Simulation summary

[HSE06] Ga7AlAs8 (F-43m), I on As's site, an ordered alloy, on the 16e site with 1 Al + 3 Ga neighbours at a mean 2.45 Å: shortest I–Al bond length, q = +2 = 2.76 angstrom, iodine displacement from the lattice site in the +2 charge state = 0.03 angstrom, shortest I–Al bond length, q = 0 = 2.72 angstrom, iodine displacement from the lattice site in the 0 charge state = 0.21 angstrom